Calculated properties

wurtzite GaN doped with 41.7% La on the cation sites, zero stress, one Ga₂₈La₂₀N₄₈ special quasirandom structure (SQS) by r²SCAN+rVV10 -> mass density 6.235 g cm⁻³, effective polar phonon frequency perpendicular to c 317 1/cm, effective polar phonon frequency along the c axis 317 1/cm